First-principles data

MnPt₃Cu (Cmcm), (1 1 0)-oriented surface, d_slab = 7.6 Å / AM05 (remark: not the ground state) / density of electronic states g(E) within roughly 0.2 eV on either side of the Fermi level: 0.848 states/eV per atom / spin polarisation near the Fermi level: 20.00 % / maximum site-projected spin moment: 4.214 μ_B